First-principles data

DFT-r2SCAN predicts that diffusive transport of rhenium in the bulk of ruthenium (remark: this method missed its lab check) has an energy of substitutional Re relative to the lowest-energy Re configuration there of 0.00 eV and a relative energy of the substitutional Re–vacancy pair on Ru sites, referenced to the most stable Re state there of 2.83 eV.